First-principles data

DFT (r2SCAN) run on La12GeSi5 (Immm) finished: g(E_F) = 0.73 per eV per atom
r2SCAN+rVV10 run on Ca1 Cl6 Na2 Sr1 (R3) finished: enthalpy of formation = -2.55 eV atom⁻¹
r2SCAN+rVV10 run on Ba2 Se3 Y1 (C2/m) finished: 5p-projected electron count per Ba site in the occupied bands = 6.0, band center ε_5p − E_F of occupied Ba states = -14.44 eV, 4d-projected electron count per Y site in the occupied bands = 1.9, 4p-projected electron count per Se site in the occupied bands = 5.1, band center ε_4p − E_F of occupied Se states = -4.11 eV
DFT (r2SCAN) run on CmZr2F12 (C2/m) finished: total magnetization = 6 μB per formula unit, saturation magnetisation μ_0M_s = 0.35 T, spin polarization at E_F = 100 %